{"compound": "YAG (yttrium aluminium garnet)", "system": "substitutional C impurity at the O site (CO)", "method": "r2SCAN", "remark": "this charge state isn't settled", "C site-projected magnetic moment inside the PAW augmentation sphere, defect charge +3 [μB]": 0.40, "C site-projected magnetic moment inside the PAW augmentation sphere, defect charge +1 [μB]": 0.38, "C site-projected magnetic moment inside the PAW augmentation sphere, defect charge -1 [μB]": 0.38}
{"compound": "alpha-gallia", "system": "substitutional C impurity at the O site (CO)", "method": "r2SCAN", "remark": "the spin is unsure", "C site-projected magnetic moment inside the PAW augmentation sphere, defect charge -1 [μB]": 0.38}
{"compound": "BN", "space_group": "F-43m", "system": "interstitial C", "method": "r2SCAN", "remark": "the spin is unsure; a lower state may be missing", "C site-projected magnetic moment inside the PAW augmentation sphere, defect charge -1 [μB]": 0.46}
{"compound": "cristobalite-like germanium(IV) selenide", "space_group": "No. 122", "system": "interstitial C atom (C_i)", "method": "r2SCAN+rVV10", "remark": "the spin is unsure; a lower state may be missing", "C site-projected magnetic moment inside the PAW augmentation sphere, defect charge -1 [μB]": 0.16}
{"compound": "ordered Hf0.5Zr0.5O2", "space_group": "No. 2", "system": "substitutional C impurity at the O site (CO), ordered alloy, Wyckoff 2i, site environment 1 Hf + 2 Zr + 1 O, d_avg = 2.20 Å", "method": "r2SCAN", "remark": "the spin is unsure", "C site-projected magnetic moment inside the PAW augmentation sphere, defect charge +3 [μB]": 0.31, "C site-projected magnetic moment inside the PAW augmentation sphere, defect charge +1 [μB]": 0.36, "C site-projected magnetic moment inside the PAW augmentation sphere, defect charge -1 [μB]": 0.33}
{"compound": "Al3YN4", "space_group": "No. 8", "system": "substitutional C impurity at the N site (CN), ordered alloy structure, 2a position with a local environment of 2 Al and 2 Y, site–neighbour distances averaging 1.99 Å", "method": "r2SCAN", "remark": "this charge state isn't settled", "C site-projected magnetic moment inside the PAW augmentation sphere, defect charge +2 [μB]": 0.37, "C site-projected magnetic moment inside the PAW augmentation sphere, defect charge 0 [μB]": 0.39}
{"compound": "ordered GeSe0.75S0.25", "space_group": "No. 2", "system": "interstitial C atom (C_i), alloy with an ordered atomic arrangement", "method": "r2SCAN+rVV10", "remark": "the spin is unsure; a lower state may be missing", "C site-projected magnetic moment inside the PAW augmentation sphere, defect charge -1 [μB]": 0.09}
{"compound": "zirconium oxide (ZrO2)", "space_group": "No. 29", "system": "substitutional C impurity at the O site (CO), at the 4a Wyckoff position with 3 Zr + 1 O neighbours, average distance 2.23 Å", "method": "r2SCAN", "C site-projected magnetic moment inside the PAW augmentation sphere, defect charge +3 [μB]": 0.32, "C site-projected magnetic moment inside the PAW augmentation sphere, defect charge +1 [μB]": 0.32, "C site-projected magnetic moment inside the PAW augmentation sphere, defect charge -1 [μB]": 0.35}
{"compound": "ordered Ga0.125Al0.875N", "space_group": "No. 8", "system": "interstitial C atom (C_i), alloy with an ordered atomic arrangement", "method": "r2SCAN", "remark": "the spin is unsure; a lower state may be missing", "C site-projected magnetic moment inside the PAW augmentation sphere, defect charge -1 [μB]": 0.31}
{"compound": "monoclinic hafnium dioxide", "system": "substitutional C impurity at the Hf site (CHf)", "method": "r2SCAN", "remark": "this charge state isn't settled", "C site-projected magnetic moment inside the PAW augmentation sphere, defect charge +3 [μB]": 0.00}